Calculated properties

[r2SCAN] LaTaO4 (Cmc21), +3% shear strain between [100] and [010] (remark: doubtful): hole mass (harmonic mean over directions) = 2.630 m_e
[r2SCAN] NiPt2PdSi4 (Pm, #6): volume = 14.3 Å³/atom
[PBE+U] CsHgVF6 (Imma): volume = 18.2 Å³/atom
[PBE] ordered CsGeCl1.5Br1.5 (Cm, #8) (remark: doubtful: it includes the strain energy of another functional's geometry): formation energy = -1.26 eV/atom
[r2SCAN] CuPF4 (R-3m, #166): volume = 12.0 Å³/atom
[r2SCAN+SOC] Be2Ta (Fd-3m): volume = 11.5 Å³/atom
[PBE+D3(BJ)] TiHf2S6 (P-3m1, #164), -0.8% (0001) biaxial strain: strain normal to the (0001) plane = 0.287 %
[PBEsol] ordered In0.75Al0.25As (R3m, #160), -1.6% (0001) biaxial strain: lattice constant a = 4.166 Å, lattice constant c = 41.89 Å, density = 5.309 g/cm³, mean distance to the nearest neighbour = 2.547 Å, shortest distance from In to its first shell of neighbours = 2.591 Å, longest distance from In to its first shell of neighbours = 2.642 Å